According to DFT-PBEsol, tetragonal (P42/nmc) HfO2 with Ba on 6.25% of the cation sites and compensating vacancies on 3.12% of the O sites (clamped to the polar phase's (001) plane at -2% biaxial strain, in its own lowest orientation, one quasi-random Hf30Ba2O62 cell) (remark: the same calculation in r2SCAN+rVV10 missed its lab check; the tetragonal cell is distorted, and is tetragonal only on average) has a total energy relative to the ferroelectric orthorhombic (Pca2_1) film of 2.7 meV per formula unit.
According to RPBE-D3(0) on r2SCAN+rVV10 geometries, a single O atom on free-standing single-layer 1H-WSe<sub>2</sub> with a monovacancy in the upper Se plane (remark: r2SCAN+rVV10 missed the one such barrier measured; the highest hop lies on one face, not in the crossing; partly strain, at r2SCAN+rVV10's lattice constant) has an energy of the penetration transition state with respect to the isolated atom of -1.04 eV, an energy of the penetration transition state referenced to ½ O<sub>2</sub> of 1.84 eV and a saddle-point energy for passage through the sheet, relative to the pristine-sheet adatom of 1.45 eV.
At the PBEsol on r2SCAN geometries level, La migration by the vacancy mechanism in RhAl (Pm-3m) (on Al's site, paired with a vacancy of Al) (remark: not checked against measurements; an upper bound; activation energies built on it missed their lab check) shows a migration energy for three-dimensional diffusion of 2.09 eV and a peak energy of the highest impurity–vacancy exchange step, measured from the most strongly bound impurity–vacancy pair of 0.25 eV.
According to DFT-HSE06, wurtzite GaN co-doped with Sr (8.33% of cation sites) and Hf (8.33% of cation sites) (zero external stress, random alloy modelled by one Ga<sub>40</sub>Sr<sub>4</sub>Hf<sub>4</sub>N<sub>48</sub> SQS) (remark: not checked against measurements) has a √(C<sub>33</sub>^D/ρ) of 6.91 km s⁻¹.